transition-state theory on RPBE//r2SCAN+rVV10 run on α-cristobalite SiO2(101) surface with 4.9 single silanol groups/nm², reaction O-Al(iBu)2* + H → O-Al(iBu)* + isobutane (ligand's removal by a hydrogen atom; following O-H* + Al(iBu)3 → O-Al(iBu)2* + isobutane; the grafted Al is bonded to one O and one OH of the surface), cell area 1.63 nm² (remark: not checked against measurements; a lower path may exist) finished: log10(r/s⁻¹) per free site from the gas at 1 Torr and 100 °C = -4.7, log10(r/s⁻¹) per free site from the gas at 1 Torr and 200 °C = -2.7, log10(r/s⁻¹) per free site from the gas at 1 Torr and 300 °C = -1.5, log10(r/s⁻¹) per free site from the gas at 1 Torr and 400 °C = -0.6
transition-state theory on r2SCAN+rVV10 run on β-Si3N4(0001) with 6.0 Si-H and 6.0 NH per nm², etch step (*N)2(*NH)SiH + HF(g) → (*N)2(*NH)SiF + H2(g) (HF replacing H), cell area 1.50 nm² (remark: this method missed its lab check on barriers) finished: log10(r/s⁻¹) for barrier crossing per vacant site from the gas at 1 Torr and 25 °C = -15.4, log10(r/s⁻¹) for barrier crossing per vacant site from the gas at 1 Torr and 250 °C = -7.6, log10(r/s⁻¹) for barrier crossing per vacant site from the gas at 1 Torr and 600 °C = -3.4, log10 of the rate constant in s⁻¹ for reaction from the adsorbed state at 25 °C = -13.5, log10 of the rate constant in s⁻¹ for reaction from the adsorbed state at 250 °C = -2.3, log10 of the rate constant in s⁻¹ for reaction from the adsorbed state at 600 °C = 3.6